compound & space group & system & method & remark & HOMO position above bulk E$_v$, bulk bandgap 1.36 eV [eV] & lowest empty electronic level referenced to the bulk E$_v$ (E$_g$,bulk = 1.36 eV) [eV] \\
\hline
GaAs & F$\bar{4}$3m & undissociated screw dislocation, Burgers vector 1/2⟨110⟩, line along ⟨110⟩, core structure: shuffle set, in the middle of a six-membered ring, dipole array with cores 20 Å apart & HSE06 on r²SCAN geometries & this method missed its lab check & 0.18 & 1.06 \\